compound, system, theory, remark, result
Pt(111)-supported Au5 cluster, most stable flat-lying geometry, r2SCAN+rVV10, the program warned about an electronic state, "shortest Au-Au bond length in the cluster 2.76 Å; minimum distance to surface Pt atoms 2.69 Å; net atomic charge summed over the cluster, Bader method 0.02 e; total Hirshfeld spin moment of the cluster 0.0 μ_B; cluster/support interaction energy with the isolated cluster kept at its adsorbed geometry (positive for attraction) 9.14 eV"
gas-phase oxidative-addition pathway from RhCl(PF3)2 + SiH2Cl2 to RhH(SiHCl2)Cl(PF3)2, -, collision theory for hard spheres 5 Å across, "not checked against measurements; no saddle was found, and the real rate may be far lower; may be far slower at low pressure", "upper limit to log₁₀ k at 100 °C (high-pressure limit, k in cm³ molecule⁻¹ s⁻¹) -9.6; upper limit to log₁₀ k at 200 °C (high-pressure limit, k in cm³ molecule⁻¹ s⁻¹) -9.5; upper limit to log₁₀ k at 300 °C (high-pressure limit, k in cm³ molecule⁻¹ s⁻¹) -9.5; upper limit to log₁₀ k at 400 °C (high-pressure limit, k in cm³ molecule⁻¹ s⁻¹) -9.5"
low-density a-InGaZnO4 (ρ = 5.53 g/cm³), O atom (of those within 4 Å) whose 1s level changes most at an O vacancy holding one H (charge -1; with two electrons trapped on metals), LAK on r2SCAN geometries, such values missed their lab check; a learned potential made the glass; some sites may ionize in a larger cell; some sites aren't minima in HSE06; some sites include a lasting rearrangement of the glass; most sites are probably less stable than at charge +1, "size of the quadrupole coupling C_Q of ¹⁷O (mean over the 3 sites where it's bonded to 1 In, 1 Ga and 2 Zn) 2.51 MHz"
Si-I, "nearest-neighbor Sn_Si–Si_i pair, μ_tot(q = +1) = 1 μB, μ_tot(q = 0) = 0 μB, q = +1 in a metastable atomic configuration", r2SCAN + one-dimensional multiphonon theory with HSE06 coupling, "one charge is never the lowest (negative U); it has rearranged away from the named sites; the pair isn't bound at some charges; one vibration describes it poorly; such values missed their lab check badly, and real capture can be far faster", "direct NMP hole capture cross section, 300 K, charge state 0 4.7e-14 cm²"